Crystal	Symmetry	Theory	Energy of mixing ΔE_mix (reference states: HgGeS and HgSiS, both in space group Pmn21) [meV per atom]
Hg4Si3GeS4	Cm	GGA-PBEsol	-1.933